compound & space group & case & method & remark & formation energy [eV per atom] \\
\hline
ordered Mg$_{0.5}$Cd$_{0.25}$Hg$_{0.25}$Te & No. 82 & - & DFT (r2SCAN) & - & -0.71 \\
CHf$_4$P & No. 109 & - & DFT-PBEsol & - & -0.70 \\
Nb3Se & Pm-3n & - & PET-OMAD-S (machine-learned potential) & - & -0.22 \\
TaGe2 & I4/mmm & - & OFR2 & - & -0.17 \\
Al$_2$F$_5$OW & No. 107 & - & DFT-PBEsol & - & -1.76 \\
alpha-CO & - & - & DFT (LDA) & - & -0.18 \\
MgScAlTe4 & I-4 & - & MS2 & doubtful: it includes the strain energy of another functional's geometry & -0.78 \\
Ba$_4$BiI$_5$ & No. 71 & - & PET-OMAD-S (machine-learned potential) & - & -1.71 \\
CrF$_6$Pt & No. 163 & - & r²SCAN+rVV10 & doubtful: it includes the strain energy of another functional's geometry & -2.16 \\
ordered Cd$_{0.25}$Mg$_{0.75}$S$_{0.625}$Te$_{0.375}$ & No. 156 & - & DFT (r2SCAN) & - & -1.19 \\
Br$_6$CaNi & No. 148 & - & SCAN+rVV10 & - & -1.14 \\
ordered Si$_{0.5}$Ge$_{0.5}$SbSe$_3$ & No. 148 & R$\bar{3}$ ordering, 100% unlike pairs & r²SCAN+D3(BJ) & - & -0.33 \\
SeS2 & P63/mmc & - & RPA@r²SCAN & - & 0.57 \\
Co$_2$Fe$_6$MnNi & No. 107 & I4mm ordering, 71% unlike pairs & DFT (r2SCAN) & doubtful: the cell isn't fully relaxed & -0.06 \\
AlPd$_3$ & No. 139 & - & hybrid DFT (HSE06) & doubtful: it includes the strain energy of another functional's geometry & -0.77 \\
Ag$_4$Co & No. 72 & - & hybrid DFT (HSE06) & doubtful: it includes the strain energy of another functional's geometry & 0.19 \\
Pd2Te & P63/mmc & - & MS2 & doubtful: it includes the strain energy of another functional's geometry & -0.29 \\
Co4Al3Si & R3 & - & hybrid DFT (HSE06) & - & -0.28 \\
CGe$_6$Si$_3$ & No. 119 & - & DFT-PBEsol & - & 0.25 \\
CoNb$_3$Zr & No. 160 & - & DFT (r2SCAN) & - & 0.14 \\
AlInSe$_3$ & No. 160 & - & PET-OMat-S+D3(BJ) (machine-learned potential) & - & -0.63 \\
Co$_2$Ti$_2$Y & No. 139 & - & MACE-MPA-0 (machine-learned potential) & - & -0.32 \\
BiCaCu & No. 216 & - & hybrid DFT (HSE06) & doubtful: it includes the strain energy of another functional's geometry & -0.58 \\
HgPb$_3$Se$_2$Te$_2$ & No. 166 & - & DFT (r2SCAN) & - & -0.42 \\